Simulation summary

- S2Sc3 (R-3m): hybrid DFT (HSE06) elastic constant C33 158.1 GPa, elastic constant C44 60.46 GPa, Poisson's ratio (Hill average) 0.243, longitudinal speed of sound in a polycrystal 6.992 km/s, transverse speed of sound in a polycrystal 4.074 km/s, elastic Debye temperature 500.7 K
- BLaPtRh2 (P4/mmm): rev-vdW-DF2 elastic constant C33 317.0 GPa, elastic constant C44 31.58 GPa, Poisson's ratio (Hill average) 0.362, longitudinal speed of sound in a polycrystal 4.646 km/s, transverse speed of sound in a polycrystal 2.159 km/s, elastic Debye temperature 288.1 K
- As2STe2 (R-3m): rev-vdW-DF2 elastic constant C33 39.63 GPa, elastic constant C44 18.81 GPa, Poisson's ratio (Hill average) 0.233
- At2Zn (I-42d): DFT-PBEsol elastic constant C33 20.00 GPa, elastic constant C44 11.59 GPa, Poisson's ratio (Hill average) 0.237, longitudinal speed of sound in a polycrystal 1.668 km/s, transverse speed of sound in a polycrystal 0.979 km/s, elastic Debye temperature 95.35 K
- PdSrZn3 (I4mm): DFT-PBEsol elastic constant C33 82.66 GPa, elastic constant C44 26.90 GPa, Drude plasma energy (mean over directions) 5.681 eV, Drude plasma energy (in the basal plane) 6.151 eV, Drude plasma energy (along c) 4.597 eV, resistivity times mean free path, ρλ (mean over directions) 12.30 10⁻¹⁶ Ω m²
- MgRh (R-3m): DFT-PBEsol elastic constant C33 239.9 GPa, elastic constant C44 57.67 GPa, highest zone-centre vibration of the computed cell 312.6 cm⁻¹, Poisson's ratio (Hill average) 0.287, longitudinal speed of sound in a polycrystal 5.462 km/s, transverse speed of sound in a polycrystal 2.985 km/s
- Ag5La (P6/mmm): DFT-PBEsol elastic constant C33 151.2 GPa, elastic constant C44 26.60 GPa, Drude plasma energy (mean over directions) 4.688 eV, Drude plasma energy (in the basal plane) 3.537 eV, Drude plasma energy (along c) 6.397 eV, resistivity times mean free path, ρλ (mean over directions) 14.37 10⁻¹⁶ Ω m²
- In3PSb2 (P3m1): DFT-PBEsol elastic constant C33 90.82 GPa, elastic constant C44 20.01 GPa, Poisson's ratio (Hill average) 0.300, Vickers hardness (empirical estimate) 3.346 GPa, longitudinal speed of sound in a polycrystal 3.774 km/s, transverse speed of sound in a polycrystal 2.016 km/s
- AgSc4Zn (P4/mmm): DFT-PBEsol elastic constant C33 92.75 GPa, elastic constant C44 50.45 GPa, Drude plasma energy (mean over directions) 2.814 eV, Drude plasma energy (in the basal plane) 2.937 eV, Drude plasma energy (along c) 2.551 eV, resistivity times mean free path, ρλ (mean over directions) 14.03 10⁻¹⁶ Ω m²
- beryllium monoxide (P42/mnm): DFT (LDA) elastic constant C33 488.3 GPa, elastic constant C44 135.7 GPa, Poisson's ratio (Hill average) 0.246, longitudinal speed of sound in a polycrystal 11.53 km/s, transverse speed of sound in a polycrystal 6.694 km/s, elastic Debye temperature 1160 K [experimental value: BeO (P63mc): longitudinal speed of sound 12.16 km/s (298 K), transverse speed of sound 7.11 km/s (isotropic average); BeO (hexagonal, P63mc): Poisson's ratio 0.26 (ceramic, 99.5% pure), Debye temperature 1260 K]
- CN2Nb2Ti (I4/mmm): DFT-PBEsol elastic constant C33 519.6 GPa, elastic constant C44 125.4 GPa, Drude plasma energy (mean over directions) 7.480 eV, Drude plasma energy (in the basal plane) 8.869 eV, Drude plasma energy (along c) 3.241 eV, resistivity times mean free path, ρλ (mean over directions) 7.262 10⁻¹⁶ Ω m²
- GeHfS6Zr (P3m1): rVV10 elastic constant C33 41.19 GPa, elastic constant C44 10.02 GPa, Poisson's ratio (Hill average) 0.252
- BaSe3Y2 (P-3m1): DFT (r2SCAN) elastic constant C33 99.82 GPa, elastic constant C44 52.80 GPa, Poisson's ratio (Hill average) 0.276, longitudinal speed of sound in a polycrystal 4.446 km/s, transverse speed of sound in a polycrystal 2.474 km/s, elastic Debye temperature 272.6 K
- NaPt2Se3 (R-3m): Hartree-Fock (remark: doubtful: it relaxed to a cell whose proportions differ from the given one's by over 8%) elastic constant C33 29.88 GPa, elastic constant C44 0.69 GPa, Poisson's ratio (Hill average) 0.346, longitudinal speed of sound in a polycrystal 2.572 km/s, transverse speed of sound in a polycrystal 1.248 km/s, elastic Debye temperature 142.1 K
- ordered Cu2Te0.5Se2.5 (I4/m): DFT (r2SCAN) elastic constant C33 141.8 GPa, elastic constant C44 28.53 GPa, Poisson's ratio (Hill average) 0.316, longitudinal speed of sound in a polycrystal 4.385 km/s, transverse speed of sound in a polycrystal 2.276 km/s, elastic Debye temperature 286.2 K
- Cl6GeK2 (I4/m): DFT-PBEsol elastic constant C33 18.07 GPa, elastic constant C44 5.13 GPa, Poisson's ratio (Hill average) 0.331, longitudinal speed of sound in a polycrystal 2.845 km/s, transverse speed of sound in a polycrystal 1.431 km/s, elastic Debye temperature 162.0 K
- GaGeLa2Zn2 (P-6m2): DFT-PBEsol elastic constant C33 82.00 GPa, elastic constant C44 48.77 GPa, Drude plasma energy (mean over directions) 3.245 eV, Drude plasma energy (in the basal plane) 3.687 eV, Drude plasma energy (along c) 2.099 eV, resistivity times mean free path, ρλ (mean over directions) 14.62 10⁻¹⁶ Ω m²
- AsCd2I (I-42d): DFT-PBEsol elastic constant C33 47.33 GPa, elastic constant C44 14.12 GPa, Poisson's ratio (Hill average) 0.360, longitudinal speed of sound in a polycrystal 2.962 km/s, transverse speed of sound in a polycrystal 1.384 km/s, elastic Debye temperature 144.8 K
- AuBa2N (R-3m): DFT-PBEsol elastic constant C33 81.67 GPa, elastic constant C44 25.95 GPa, Poisson's ratio (Hill average) 0.309, longitudinal speed of sound in a polycrystal 3.014 km/s, transverse speed of sound in a polycrystal 1.584 km/s, elastic Debye temperature 175.5 K
- B2CoNiSc (I-4m2): DFT-PBEsol elastic constant C33 373.4 GPa, elastic constant C44 167.8 GPa, Drude plasma energy (mean over directions) 5.259 eV, Drude plasma energy (in the basal plane) 4.489 eV, Drude plasma energy (along c) 6.531 eV, resistivity times mean free path, ρλ (mean over directions) 9.693 10⁻¹⁶ Ω m²
- Ag8HgSr2Zn (P-6m2): DFT-PBEsol elastic constant C33 130.8 GPa, elastic constant C44 26.93 GPa, highest zone-centre vibration of the computed cell 216.5 cm⁻¹, energy of mixing from SrAg4Zn and SrAg4Hg in the P-6m2 structure 1.282 meV/atom, Poisson's ratio (Hill average) 0.332, longitudinal speed of sound in a polycrystal 3.616 km/s
- calcium zirconium trioxide (R-3): DFT-PBEsol elastic constant C33 172.0 GPa, elastic constant C44 55.91 GPa, Poisson's ratio (Hill average) 0.306, longitudinal speed of sound in a polycrystal 6.987 km/s, transverse speed of sound in a polycrystal 3.695 km/s, elastic Debye temperature 517.1 K
- ordered Sn0.375Ge0.25Si0.375 (P3m1): DFT-PBEsol elastic constant C33 127.6 GPa, elastic constant C44 27.86 GPa, Poisson's ratio (Hill average) 0.295, Vickers hardness (empirical estimate) 4.241 GPa, longitudinal speed of sound in a polycrystal 4.520 km/s, transverse speed of sound in a polycrystal 2.437 km/s
- La2Al2Se (R-3m): DFT-PBEsol elastic constant C33 85.11 GPa, elastic constant C44 57.41 GPa, Drude plasma energy (mean over directions) 2.570 eV, Drude plasma energy (in the basal plane) 2.528 eV, Drude plasma energy (along c) 2.650 eV, resistivity times mean free path, ρλ (mean over directions) 33.56 10⁻¹⁶ Ω m²
- Ca2InIrN (P4/mmm): hybrid DFT (HSE06) elastic constant C33 359.5 GPa, elastic constant C44 49.87 GPa, Poisson's ratio (Hill average) 0.312, longitudinal speed of sound in a polycrystal 4.323 km/s, transverse speed of sound in a polycrystal 2.260 km/s, elastic Debye temperature 277.0 K
- C2In2MoZr3 (P3m1): DFT-PBEsol elastic constant C33 247.7 GPa, elastic constant C44 92.27 GPa, Poisson's ratio (Hill average) 0.232, longitudinal speed of sound in a polycrystal 5.853 km/s, transverse speed of sound in a polycrystal 3.458 km/s, elastic Debye temperature 444.8 K
- TaWN (P4/nmm): DFT-PBEsol elastic constant C33 579.5 GPa, elastic constant C44 157.2 GPa, Drude plasma energy (mean over directions) 5.557 eV, Drude plasma energy (in the basal plane) 6.577 eV, Drude plasma energy (along c) 2.474 eV, resistivity times mean free path, ρλ (mean over directions) 13.06 10⁻¹⁶ Ω m²
- CoSe2Zr6 (P-62m): DFT-PBEsol elastic constant C33 218.2 GPa, elastic constant C44 78.79 GPa, Poisson's ratio (Hill average) 0.274, longitudinal speed of sound in a polycrystal 5.506 km/s, transverse speed of sound in a polycrystal 3.070 km/s, elastic Debye temperature 383.3 K
- KLi2Sb (R3m): BLYP elastic constant C33 33.11 GPa, elastic constant C44 2.90 GPa, Poisson's ratio (Hill average) 0.247
- BeCdSi2P4 (I-4): DFT-PBEsol elastic constant C33 139.5 GPa, elastic constant C44 66.29 GPa, highest zone-centre vibration of the computed cell 528.1 cm⁻¹, Poisson's ratio (Hill average) 0.256, longitudinal speed of sound in a polycrystal 6.876 km/s, transverse speed of sound in a polycrystal 3.938 km/s
- caesium azide (R-3m): DFT-PBEsol elastic constant C33 28.67 GPa, elastic constant C44 1.85 GPa, Poisson's ratio (Hill average) 0.404, longitudinal speed of sound in a polycrystal 2.538 km/s, transverse speed of sound in a polycrystal 1.019 km/s, elastic Debye temperature 114.8 K
- CSi13 (I-4m2): DFT-PBEsol elastic constant C33 166.2 GPa, elastic constant C44 75.68 GPa, Poisson's ratio (Hill average) 0.243, Vickers hardness (empirical estimate) 9.446 GPa, longitudinal speed of sound in a polycrystal 8.715 km/s, transverse speed of sound in a polycrystal 5.076 km/s